{"formula": "Bi2Se2Te", "sg": "R3m", "xc": "r2SCAN meta-GGA", "remark": "doubtful: it includes the strain energy of another functional's geometry", "relative energy E_rel (reference: Pm structure) [meV per atom]": -28.74}
{"formula": "SnSi2", "sg": "P6/mmm", "xc": "GFN1-xTB (tight binding)", "relative energy E_rel (reference: Pm structure) [meV per atom]": 122.1}